Simulation summary

crystal	space group	case	functional	remark	result
LiNa3O5W	P-1	-	r²SCAN	without LO-TO splitting	highest-frequency Γ mode without LO–TO splitting 825 cm^-1
InNdNi2	Pmma	-	r²SCAN	-	intrinsic resistivity at 300 K 24.0 μΩ cm
KP3Zn4	R-3m	electrons	HSE06 + spin-orbit coupling	-	thermoelectric power at 300 K and a carrier density of 1e+18 cm⁻³ -583 μV K⁻¹; thermoelectric power at 300 K and a carrier density of 1e+19 cm⁻³ -386 μV K⁻¹; thermoelectric power at 300 K and a carrier density of 1e+20 cm⁻³ -194 μV K⁻¹; thermoelectric power at 300 K and a carrier density of 1e+21 cm⁻³ -36 μV K⁻¹
Cu6ScO8	Fm-3m	-	r²SCAN	-	magnetic moment 0.06 μB/atom